Computed values

| Compound | Symmetry | Functional | Result |
|---|---|---|---|
| Au2CaPd5 | I4/mmm | r²SCAN | N(E_F) with SOC 0.53 per eV per atom |
| CoO6PbPt | P-31c | r2SCAN+U | N(E_F) with SOC 0.53 per eV per atom |
| Sr3Ir7Ga2 | R-3m | r²SCAN | N(E_F) with SOC 0.50 per eV per atom |
| BiS4Sn2 | R-3m | r2SCAN+rVV10 | N(E_F) with SOC 0.57 per eV per atom |
| Ca5FSn3 | I4/mcm | r²SCAN | N(E_F) with SOC 0.59 per eV per atom |
| Au4La3Si4 | Immm | r²SCAN | N(E_F) with SOC 0.27 per eV per atom |
| Br5Cl2Cs3Tl2 | I4/mmm | r2SCAN+rVV10 | N(E_F) with SOC 0.17 per eV per atom |
| IrPd2Y4 | R-3m | r²SCAN | N(E_F) with SOC 0.39 per eV per atom |
| Ga7Pt2Y3 | Cmmm | r²SCAN | N(E_F) with SOC 0.36 per eV per atom |
| Pt7Rh3 | C2/m | r²SCAN | N(E_F) with SOC 1.45 per eV per atom; E_coh (SOC) 5.20 eV per atom |
| Ag3Ba2Bi4Pd | P-4m2 | r2SCAN+rVV10 | N(E_F) with SOC 0.32 per eV per atom |
| S4SnU | C2/m | r2SCAN+rVV10 | N(E_F) with SOC 0.36 per eV per atom |
| Au2Sb | Cmcm | r²SCAN | N(E_F) with SOC 0.40 per eV per atom |
| BNb2Sb | P63/mmc | r²SCAN | N(E_F) with SOC 0.32 per eV per atom |
| BaGePt2 | Pmmn | r²SCAN | N(E_F) with SOC 0.35 per eV per atom |
| AuSn | Cmcm | r²SCAN | N(E_F) with SOC 0.45 per eV per atom |
| Au2La8Pd | C2/m | r²SCAN | N(E_F) with SOC 0.85 per eV per atom |
| BiSb5Y6 | C2/m | r2SCAN+rVV10 | N(E_F) with SOC 0.13 per eV per atom |
| Sr2Ag3AuZn4 | P-4m2 | r²SCAN | N(E_F) with SOC 0.45 per eV per atom |
| Al3Cu2Hf3Pd | P-62m | r²SCAN | N(E_F) with SOC 0.36 per eV per atom |
| Ca4Pt | I41/amd | r²SCAN | N(E_F) with SOC 0.62 per eV per atom; E_coh (SOC) 3.18 eV per atom |
| AgBa2Sn2 | C2/m | r²SCAN | N(E_F) with SOC 0.63 per eV per atom |
| GaPtZr | P-62m | r²SCAN | N(E_F) with SOC 0.23 per eV per atom |
| In2Se3Tl2 | C2/m | r2SCAN+rVV10 | N(E_F) with SOC 0.016 per eV per atom |